First-principles data

According to DFT-r2SCAN, monoclinic Y2Pd2Al3 (C2/m) has a Pd–Al nearest-neighbor distance of 2.55 Å and an Y–Pd nearest-neighbor distance of 2.88 Å.